At the DFT (LDA) level, the (110) surface of NbZrCN (space group P4/mmm) (9.0 Å film) shows a density of states within about 0.2 eV of the Fermi level of 0.411 states/eV per atom. At the rSCAN level, a (11-20) film of CdZn (about 9 Å thick) shows a work function of 4.1 eV. At the PET-MAD-S 1.6 (machine-learned potential) level, monoclinic Cd3Zn2Se4Te (space group #8) shows a shear modulus (Hill average) of 19.32 GPa, a Young's modulus (Hill average) of 51.27 GPa, a Poisson's ratio (Hill average) of 0.327, a longitudinal speed of sound in a polycrystal of 3.686 km/s, a transverse speed of sound in a polycrystal of 1.870 km/s and an elastic Debye temperature of 207.0 K. According to DFT (PBE), the (110) surface of zinc-blende GaN (space group F-43m) (4.8 Å film) has an electron affinity of 4.3 eV. Experimentally, GaN (P63mc) has an electron affinity of 4.1 eV. According to DFT (PBEsol), orthorhombic Cs2Pt3S4 (space group #69) has a mean electronic relative permittivity of 6.330 and a long-wavelength refractive index (mean over directions) of 2.516. According to DFT (r2SCAN), the tetragonal Sc2Co (101) surface (space group #140) (8.4 Å slab) has a density of states within about 0.2 eV of the Fermi level of 1.083 states/eV per atom. According to DFT (PBEsol), the monoclinic SnGe2 (001) surface (space group #12) (5.4 Å layer with hydrogen surface passivation) has an ionization energy of 4.8 eV. According to BLYP, the (001) surface of orthorhombic NiGe (space group Pnma) (8.6 Å film) (remark: doubtful: it includes the strain energy of another functional's geometry) has a surface energy of 0.9 J/m2.